DFT results

monoclinic Ga3Ni2La2 (C2/m) by DFT-r2SCAN => width of the energy range where the principal components of Re ε differ in sign 0.00 eV, average interband ε₂ between 800 and 2500 nm 41
orthorhombic TiCrMgS4 (Imma) by DFT-r2SCAN => mean atoms-in-molecules (AIM) basin volume for Mg 6.4 Å³, mean atoms-in-molecules (AIM) basin volume for Cr 10.0 Å³, mean atoms-in-molecules (AIM) basin volume for Ti 9.7 Å³, mean atoms-in-molecules (AIM) basin volume for S 27.5 Å³
cubic Ni6Y12Si (Im-3) by DFT-r2SCAN => avg. spin mag. moment per Ni (own + induced) 0.24 Bohr magnetons
tetragonal Li2KPSe4 (I-42m) by r²SCAN+rVV10 => energy separation between the two highest valence bands 0.05 eV